Computed values

According to CCSD(T)//ωB97X-D3(BJ), the gas-phase dissociative electron attachment e⁻ + HfCl2(OMe)2 → HfCl2(OMe)⁻ + OCH3 (remark: not checked against measurements) has an Eth (thermochemical, 0 K) of 4.27 eV.